We ran DFT (r2SCAN) on Rh₅AgGa₄ in #123 and found that its reflectance (450 nm) is 50 %, its reflectance (550 nm) is 49 %, its reflectance (633 nm) is 51 % and its reflectance (650 nm) is 52 %.
When SrPd₂AsP in #139 is calculated with DFT (r2SCAN), the reflectance (450 nm) is 35 %, the reflectance (550 nm) is 47 %, the reflectance (633 nm) is 48 % and the reflectance (650 nm) is 49 %.